surface reaction CCCHCO_ads → CHCC_ads + CO_ads over Ru(10-11) / rev-vdW-DF2 (remark: this method missed its lab check) / activation energy from the adsorbed reactant: 0.53 eV